DFT results

ordered In$_{0.25}$Ga$_{0.75}$S (Pnma), (001) surface by r²SCAN+rVV10 → γ$_{surf}$ 0.55 J/m²
Cu9Zn2Si2 (I-43m), (100) surface by DFT (r2SCAN) → γ$_{surf}$ 1.48 J/m²
CsAlSn$_4$Ge (I$\bar{4}$m2), (112) surface by DFT (r2SCAN) → γ$_{surf}$ 0.44 J/m²
NbZn$_2$ (P6$_3$/mmc), (0001) surface by DFT (r2SCAN) → γ$_{surf}$ 2.13 J/m²